EuCdGeS4 (Ama2, orthorhombic) was studied in optB88-vdW, where its formation enthalpy equals -1.05 eV per atom.
Within HSEsol, tetragonal BiOI (P4/nmm) is found to have a NAC-corrected ω_max at Γ of 518 cm^-1.
Within rev-vdW-DF2, Nb2CAs MAX phase (P63/mmc, hexagonal) is found to have a single-crystal elastic constant C33 of 348 GPa, a single-crystal elastic constant C44 of 171 GPa and a single-crystal elastic constant C66 of 112 GPa.
Within r²SCAN+rVV10 with independent particles and HSE06's gap, where absorption reaches 1 per μm, Tl4Ta2S11 (P-1, triclinic) (lattice parameters and atomic positions from r2SCAN+rVV10) (remark: by direct transitions alone, 0.07 eV above the indirect gap) is found to have a calculated optical band gap of 2.21 eV.